First-principles data

r2SCAN+rVV10 run on (Y, Li) co-doped anatase TiO₂ (2 Y_Ti + 2 Li_i in 8 f.u.), most stable arrangement identified, cell fully relaxed at 0 GPa (remark: this method missed its lab check; the anatase cell is partly reconstructed; these methods wrongly put other TiO2 phases below rutile) finished: energy relative to rutile = -49.1 meV per formula unit
ωB97M-V//ωB97X-D3(BJ) run on gaseous Pd(OH)2, name: dihydroxopalladium finished: spin degeneracy of the electronic ground state = 3
RPBE//rev-vdW-DF2 run on elementary step SiClI* + * → SiI* + Cl* on NbSi₂(10-12) with Si termination finished: barrier height from the adsorbed reactant to the transition state = 0.38 eV
r2SCAN+rVV10//rev-vdW-DF2 run on surface reaction CH₃NH₂_ads → CH₂NH₂_ads + H_ads on single-crystal Rh(111) (remark: the same calculation in rev-vdW-DF2 missed its lab check; the slab's lower magnetic state isn't used) finished: barrier height from the adsorbed reactant to the transition state = 0.72 eV, ETS − E(gas-phase reactant) = -0.78 eV
r2SCAN + Landauer transport run on interstitial N at the (112)[1-10] symmetric tilt grain boundary in C11b MoSi2, GB solute coverage = 2.44 atoms nm⁻² (remark: this method missed its lab check on pure metals' clean boundaries; may not be converged; sensitive to the cell, as the crystal has few channels) finished: increase in resistance-area product over the clean boundary = 13.8 fΩ m², RA product = 28.6 fΩ m², mean electron reflection probability = 78.8 %, areal Landauer conductance = 0.02753 ×10¹⁵ S/m²
B3LYP-D4/C-PCM run on third intermediate in the aqueous cleavage of the Si-N bond of Si(NH2)F2-NH2 (a cluster model of silicon nitride) by acid hydrolysis with H3O⁺, 3 further explicit waters, etchant at 1 mol/L, associative path; at this point: adduct finished: Si–N_LG distance (LG: leaving group) = 1.749 Å, length of the new Si-O bond = 1.672 Å, angle θ between the newly formed bond and the bond to the leaving group (LG) = 121 °
harmonic transition-state theory on optB88-vdW//rev-vdW-DF2 run on the reaction Al(N(CH3)2)3* + CoCl2* → Al(N(CH3)2)3Cl* + CoCl* on Al/Co-terminated CoAl(110) (remark: the same calculation in rev-vdW-DF2 missed its lab check on barriers; the program warned about an electronic state; the barrier may be far too high, as the path may not begin at the reactant's lowest pose) finished: log10(k_rev/s⁻¹) at 300 °C, per site at unit coverages = 2.0
B2GP-PLYP-D3(BJ)//ωB97X-D3(BJ) run on polar dissociation of an isolated BCl(NH₂) molecule to B(NH₂)⁺ and Cl⁻ by electron impact (remark: not checked against measurements) finished: 0 K thermochemical threshold energy = 9.10 eV
r2SCAN+rVV10 run on T-phase (P4mm) BaTiO₃ (001) layer between two grounded Au (001) contacts, single-domain slab of 16 cation layers, bottom plane TiO₂, top plane BaO, fcc Au constrained to the slab's in-plane lattice, abrupt contacts, initially downward polarization spontaneously reversed to upward (remark: not checked against measurements) finished: mid-film strain along the film normal, referenced to bulk with identical in-plane lattice constants = -0.1 %, mean out-of-plane polar cation–anion off-centring in the bulk material = 0.14 Å
r2SCAN+rVV10 run on a-SiO₂ (4.1 OH/nm²), reaction [C4H12NSi]* + Mo(C6H6)2 → [C4H12NSi]Mo(C6H6)* + C6H6 at a full inhibitor layer of bis(dimethylamino)dimethylsilane (bound by SiMe2(NMe2)2 + H* → SiC4H12N* + C2H7N; 2.1 per nm²), less one molecule per cell,, 1.45 nm² supercell (remark: not checked against measurements; a structure isn't fully relaxed; from a constrained structure, not a true saddle; one patch of a glass that a learned potential made; the reference layer relaxed to a lower form; the slab has a lower form) finished: transition-state energy relative to the separated reactants = 1.92 eV
PBE0-D3(BJ)//ωB97X-D3(BJ) run on Cl-loss channel forming WF₃⁻ in DEA to gaseous WF₃Cl (remark: not checked against measurements; a ground state's spin is unsure) finished: 0 K thermochemical threshold energy = 2.62 eV
rev-vdW-DF2 run on atomic H adsorbed on Si-terminated CoSi2(111) precovered with 4.0 (Cp) per nm², 1.49 nm² cell finished: minimum adsorbate–surface H–Co distance = 1.52 Å, minimum adsorbate–surface H–Si distance = 1.88 Å
r2SCAN+rVV10 run on Al,Y-codoped m-ZrO₂ (P21/c), 6.25% Al and 6.25% Y per cation site, compensating V_O on 3.12% of O sites, unstressed, disorder represented by a single Zr₂₈Al₂Y₂O₆₂ quasirandom cell finished: effective coordination number around O = 3.3, mean interatomic distance from O to its bonded neighbors = 2.121 Å
hybrid DFT (HSE06) run on O-vacancy defect close to the Al₂O₃-on-In₀.₅Ga₀.₅As(001) interface (In₀.₅Ga₀.₅As termination: As), 1.8 Å into the amorphous Al2O3 from interface 1, the upper As-terminated (001) face of In0.5Ga0.5As against Al2O3, total charge +1, reaction: H in the O vacancy → the vacancy + H on a nearby anion (remark: one path at one site in one model; an end point may not be fully relaxed; may include a change elsewhere in the stack; the path dips below its end; not checked against measurements) finished: reaction energy (negative = exothermic) = 0.64 eV
ωB97X-D3(BJ) run on transition state of the gas-phase oxidative addition Rh(acac) + CH3OH → RhH(CH3O)(acac), singlet path; acac: acetylacetonate finished: O-H distance (breaking bond) = 1.37 Å, order of the breaking oxygen-hydrogen bond from Mayer analysis = 0.35, bond-forming Rh···O distance = 2.04 Å, Mayer bond order of the developing rhodium–oxygen bond = 0.48, bond-forming Rh···H distance = 1.57 Å, Mayer bond order of the developing rhodium–hydrogen bond = 0.65
DFT (r2SCAN) run on amorphous In-Ga-Zn oxide (In:Ga:Zn = 5:1:3), In atom (bonded to 4 O; to 5 O without the defect; 2.56 Å from the defect) at an O vacancy holding two H (charge 0; as two H on metals; the missing O was bonded to 3 In and 1 Zn; nearest metals In at 1.9 Å, In at 2.5 Å, In at 2.5 Å, Zn at 2.6 Å and In at 3.6 Å) (remark: such values missed their lab check, which had only other elements; a learned potential made the glass) finished: ¹¹⁵In quadrupole coupling C_Q (eQV_zz/h) = -295 MHz, quadrupolar asymmetry parameter ηQ = 0.52
scalar-relativistic r2SCAN run on Zr + Te system (two neutral atoms in free space), lowest-energy state found, μ > 0 for Te(δ+) polarity finished: dipole at 0.35 Å internuclear separation = -3.56 D, dipole at 0.4 Å internuclear separation = 0.77 D, dipole at 0.45 Å internuclear separation = -0.89 D, dipole at 0.5 Å internuclear separation = -3.46 D, dipole at 0.6 Å internuclear separation = -4.22 D, dipole at 0.7 Å internuclear separation = -3.67 D
hybrid DFT (HSE06) run on F on O's site in amorphous InGaZnO4 of low density (5.24 g/cm³), at an O site originally bonded to Ga at 1.83 Å, Zn at 1.98 Å, In at 2.05 Å, Fermi level at the conduction band minimum, against ½F2 and ½O2 (remark: a learned potential made the glass; not checked against measurements; one site in one model) finished: formation energy in charge state +1 = -0.73 eV
ωB97M-V/SMD//B3LYP-D4 with 12 explicit outer waters and a learned potential's vibrations run on the aqueous conversion of [Ge(C2H4NO2)(OH)3(H2O)] (octahedral, singlet, ligand bound by 1 amine N and 1 carboxyl O) to [Ge(C2H4NO2)(OH)3] (trigonal bipyramidal, singlet, ligand bound by 1 amine N and 1 carboxyl O), balanced by liquid water; ligand, in any protonation state: glycinate (remark: not checked against measurements; unsure by about 10 kJ/mol) finished: standard Gibbs energy difference (products − reactants) at 25 °C = 13.0 kJ mol⁻¹
rev-vdW-DF2 run on the reaction C2H5* → C2H4* + H* on Ru(10-15) finished: stretched C-H bond length in the TS geometry (bond breaking) = 1.47 Å, TS imaginary mode frequency with a frozen slab (absolute value) = 783 cm⁻¹, transition-state net Bader charge of the adsorbate = -0.24 e, change in forward activation energy on including zero-point energy = -0.10 eV
RPBE on rescaled r2SCAN geometries run on cubic Al (aluminum) (space group Fm-3m), freestanding nanowire (growth direction [100], diameter 0.87 nm), 15 atoms per unit cell, T = 300 K, transport along the wire axis (remark: not checked against measurements) finished: ballistic conductance = 7.74 G₀, ballistic electrical conductance divided by cross-section area = 0.968 ×10¹⁵ S/m², ballistic conductance per unit area normalised by its bulk value = 0.634, bulk-normalized conductivity (CRTA, same τ as bulk) = 0.418
r2SCAN with a full core hole run on amorphous indium gallium zinc oxide with an atomic ratio of In:Ga:Zn = 4:1:1, O atom (of those within 4 Å) whose 1s level changes most at an O vacancy (charge +2) (remark: such values missed their lab check; a learned potential made the glass; some sites include a lasting rearrangement of the glass) finished: ⟨E_onset⟩ of the O K edge (mean of 16 sites, σ_abs = 0.25 Mb, broadening 1 eV, aligned to exp. ZnO peak) = 531.44 eV, min E_onset of the O K edge (16 sites, σ_abs = 0.25 Mb, broadening 1 eV, aligned to exp. ZnO peak) = 530.23 eV, oxygen K-edge X-ray absorption threshold, highest of 16 sites, taken where the cross section reaches 0.25 Mb with 1 eV broadening and calibration against the measured peak of ZnO = 532.31 eV, SD (1σ) of the O K-edge XANES onset energy over 16 sites = 0.56 eV, mean O K-edge absorption threshold energy over the 3 sites coordinated to 2 In and 1 Ga (defined at 0.25 Mb, 1 eV broadening, energy axis calibrated on the measured ZnO peak) = 531.78 eV, 3-site average of the K-shell photoabsorption threshold Eth of O in a coordination environment of 2 In, 1 Ga and 1 Zn (0.25 Mb crossing, 1 eV smearing, calibrated to the experimental ZnO peak position) = 531.46 eV
B3LYP-D4/C-PCM with no outer waters run on [Sr(OH)₂(H₂O)₆](aq), distorted square antiprismatic, singlet finished: length of the Sr–O(H) bond = 2.488 Å, shortest Sr–OH2 bond length = 2.638 Å, longest Sr–OH2 bond length = 2.882 Å
DFT (r2SCAN) run on amorphous indium gallium zinc oxide with an atomic ratio of In:Ga:Zn = 2:1:2, O atom (bonded to 2 In, 1 Ga and 1 Zn; 2.76 Å from the defect) at an O vacancy (charge 0; the missing O was bonded to 2 Ga and 1 Zn; nearest metals Ga at 1.4 Å, Ga at 1.7 Å, Zn at 2.0 Å, Zn at 3.0 Å and In at 3.2 Å) (remark: not checked against measurements; a learned potential made the glass; with the core hole its sign may differ) finished: O 1s XPS binding energy shift (initial-state approximation) referenced to the mean of all O sites in the defect-free film = 0.15 eV, initial-state oxygen 1s core-electron binding energy minus that of the same atom without the defect = -0.10 eV